Relaxed structures from a DFT study of the reaction Si2Cl6* → 2 SiCl3* on Si-terminated IrSi(011) (axes b < a < c) precovered with 7.6 Cl per nm²

They can include metastable forms and reference structures, such as a clean host or a free molecule. Learned potentials proposed many of the starting structures, and made any amorphous part.

A slab (Cl12Ir48Si48), relaxed in rev-vdW-DF2 with the first 48 atoms held:
108
Lattice="13.176 0 0 -5.5698 11.9409 0 0 0 27.5" pbc="T T F"
Si 6.923 2.416 6
Si -0.296 2.818 6
Si 2.237 5.401 6
Si 8.194 5.803 6
Si -2.449 8.386 6
Si 3.507 8.788 6
Si 6.04 11.371 6
Si -1.179 11.774 6
Ir 0.398 0.6 6.788
Ir 4.62 2.107 6.788
Ir 8.888 3.585 6.788
Ir -0.066 5.092 6.788
Ir 4.201 6.571 6.788
Ir 8.423 8.078 6.788
Ir -0.485 9.556 6.788
Ir 3.737 11.063 6.788
Ir 6.696 0.194 7.05
Ir 10.963 1.672 7.05
Ir 2.009 3.179 7.05
Ir 6.277 4.657 7.05
Ir -2.677 6.164 7.05
Ir 1.59 7.643 7.05
Ir 5.812 9.15 7.05
Ir -3.096 10.628 7.05
Si 2.703 0.961 7.837
Si 8.66 1.364 7.837
Si 11.193 3.947 7.837
Si 3.973 4.349 7.837
Si 6.506 6.932 7.837
Si -0.713 7.334 7.837
Si 1.82 9.917 7.837
Si 7.777 10.319 7.837
Si 12.434 0.724 8.916
Si 5.215 1.126 8.916
Si 7.747 3.709 8.916
Si 0.528 4.111 8.916
Si 3.061 6.694 8.916
Si 9.018 7.096 8.916
Si -1.625 9.68 8.916
Si 4.331 10.082 8.916
Ir 10.131 0.415 9.704
Ir 1.222 1.894 9.704
Ir 5.444 3.401 9.704
Ir 9.712 4.879 9.704
Ir 0.758 6.386 9.704
Ir 5.025 7.864 9.704
Ir -3.929 9.371 9.704
Ir 0.339 10.849 9.704
Ir 7.53 1.509 9.942
Ir -1.376 2.978 9.947
Ir 2.825 4.492 9.883
Ir 7.124 5.958 9.895
Ir 2.429 8.939 9.877
Ir 6.645 10.456 9.892
Ir 3.316 0 10.004
Ir -1.852 7.49 9.972
Si 3.513 2.307 10.717
Si 9.518 2.655 10.748
Si -1.194 5.282 10.749
Si 4.844 5.62 10.722
Si 7.324 8.221 10.74
Si 0.135 8.627 10.729
Si 2.63 11.223 10.729
Si -4.557 11.602 10.775
Si -0.774 11.018 11.835
Si 0.163 2.116 11.871
Si 6.104 2.556 11.877
Si 8.615 5.109 11.876
Si 1.408 5.459 11.907
Si 3.935 8.066 11.898
Si -3.312 8.493 11.853
Si 5.224 11.429 11.851
Ir 1.604 7.786 12.437
Ir 6.782 0.282 12.523
Ir 2.178 3.26 12.505
Ir 5.95 9.229 12.467
Ir 11.014 1.785 12.559
Ir 6.306 4.862 12.561
Ir -2.587 6.278 12.634
Ir -0.532 4.303 12.723
Ir 3.676 5.831 12.709
Ir 3.295 10.288 12.739
Ir -3.057 10.735 12.666
Ir 4.169 1.317 12.77
Ir 8.386 2.863 12.752
Ir 7.524 11.822 12.836
Ir 7.952 7.37 12.894
Ir -0.957 8.821 12.855
Si 8.987 0.613 13.604
Si 4.372 3.657 13.604
Si 10.371 3.943 13.629
Si -0.237 6.566 13.616
Si 5.619 7.019 13.624
Si 1.091 9.829 13.648
Si 1.9 1.087 13.656
Si 8.026 9.641 13.735
Cl 5.545 0.582 14.647
Cl 11.811 0.818 14.7
Cl 9.333 6.613 14.743
Cl -2.202 9.743 14.754
Cl 5.268 7.271 15.644
Cl 8.778 0.759 15.66
Cl 1.853 1.248 15.715
Cl 4.554 3.703 15.66
Cl 10.575 3.84 15.688
Cl 0.063 6.384 15.652
Cl 1.342 9.72 15.695
Cl 7.901 9.698 15.798
